At the vdW-DF-C09 level, a neutral Fe-site vacancy (VFe) in LiFePO₄ [#63] (28-site supercell) shows a net spin moment of the cell of 14 μB and a largest spin moment on one atom of 3.999 μB.
According to DFT-LDA, Ca₄Mg₃ (101̄0) [#148] (film thickness 8.6 Å) has a work function of 2.1 eV.
At the HSE06 hybrid DFT level, a (010) surface slab of SrTa₂O₆ (thickness t ≈ 8 Å (ordered-cell indices)) shows a computed band gap of 5.3 eV.
At the DFT (PBEsol) level, Zr at the Ta position (Zr_Ta) (site 2 of 2) in Ta₄VMoC₄ [#2] (1 of 12 replaced) shows a substitution energy of -0.1 eV.
According to DFT (PBEsol), La₂CuSn₆ (010) [#38] (film thickness 6.7 Å) has a computed band gap of 0.0 eV.
At the r2SCAN+D3(BJ) level, TiHfTaSe6 [Cm] shows a lattice constant a of 18.68 Å, a lattice constant b of 3.590 Å, a lattice constant c of 6.169 Å, a density of 7.071 g/cm³, a mean distance to the nearest neighbour of 2.579 Å and a β of the conventional cell of 90.05 °.
At the DFT (PBEsol) level, a neutral H-site vacancy (VH) (site 1 of 2) in Rb₂H₂SeO₂Cl₄ [#36] (44-site supercell) shows a mean outward shift of the defect site's first shell of neighbours of 0.946 Å and a largest shift of a host atom of 0.983 Å.
According to DFT-LDA, VNi₆Si [#123] (remark: doubtful: the average over energy may be far from the value at the Fermi level itself, and can even change the other way) has a density of states within about 0.4 eV of the Fermi level of 0.805 states/eV per atom.
According to DFT-LDA, B at the N position (BN) in RuN₂ [#58] (1 of 16 replaced) has a density of states within about 0.4 eV of the Fermi level of 0.462 states/eV per atom.
At the PBEsol+D3 level, Cl substituting for O (site 2 of 4) in LaPO4 [P21/c] (1 in 16) shows a net spin moment of the cell of 1 μB and a largest spin moment on one atom of 0.449 μB.
At the DFT (PBEsol) level, W at the Sn position (WSn) (site 2 of 2) in Sn₂GeSiO₈ [#44] (1 of 8 replaced) (remark: doubtful) shows a net spin moment of the cell of 0.325 μB and a largest spin moment on one atom of 0.139 μB.
At the PET-OMAD-S (machine-learned potential) level, In₃Ga₂P₄Sb [#160] shows a shear modulus (Hill average) of 26.26 GPa, a Young's modulus (Hill average) of 68.96 GPa, an elastic constant C11 of 96.50 GPa, an elastic constant C12 of 43.85 GPa, an elastic constant C13 of 37.46 GPa and an elastic constant C33 of 123.6 GPa.
At the rSCAN level, cubic Laves phase TaCr₂ shows a density of states within about 0.4 eV of the Fermi level of 0.988 states/eV per atom.
At the vdW-DF3-opt2 level, a neutral Mo vacancy in VMo [Fd-3m] (32-atom cell, V-rich) (remark: doubtful: it includes the strain energy of another functional's geometry) shows a formation energy of 3.6 eV.
According to r2SCAN+D3(BJ), Al substituting for Ga (site 1 of 2) in InGaSe2 [R3m] (1 in 8) has a lattice constant a of 3.885 Å, a lattice constant c of 49.49 Å, a mean distance from the doped site to its 4 nearest neighbours of 2.461 Å and a change in volume per atom of 0.041 %.
At the N12 level, the neutral H interstitial (Hᵢ) in MnPt₃Sb₈ [#148] (24-atom cell, μi = μi(pure element)) (remark: not the ground state; doubtful: it includes the strain energy of another functional's geometry) shows a formation energy of 0.0 eV.
According to DFT (PBEsol), the (11-20) surface of Ir3RhCo4 [R3m] (5.3 Å film) has a computed band gap of 0.0 eV.
At the HSE06 hybrid DFT level, Ta₂VRu₅ [#55] shows a density of states within about 0.4 eV of the Fermi level of 0.315 states/eV per atom.
At the MS0 level, AlB2-type TiB₂ (101̄1) (film thickness 12.1 Å) shows a work function of 4.5 eV. As measured, TiB2 (P6/mmm) has a work function of 3.88 eV (thermionic constant term, thermionic emission).
At the r2SCAN+SOC level, SrPtCuAs2 [P4/nmm] shows a density of states within about 0.2 eV of the Fermi level of 0.245 states/eV per atom.
At the r2SCAN+D3(BJ)-ATM+SOC level, S [#154] shows a computed band gap of 2.2 eV. When S (Fddd) is measured, the band gap is 2.65 eV (298 K).
At the DFT (PBEsol) level, a (111) surface slab of Pd₆Zn₂B (thickness t ≈ 9 Å (ordered-cell indices)) shows a lattice constant a of 5.595 Å, a mean distance to the nearest neighbour of 2.180 Å and a height between the outermost atoms of 6.863 Å.
At the PET-OMat-S (machine-learned potential) level, Hf at the Y position (HfY) (site 1 of 3) in Y₆NiI₁₀ [#2] (1 of 12 replaced) shows a substitution energy of 1.9 eV.
At the DFT (PBEsol) level, a neutral Ag interstitial (Agᵢ) in Ag₂CuSnSe₄ [#82] (32-site supercell) shows a density of states within about 0.4 eV of the Fermi level of 0.442 states/eV per atom.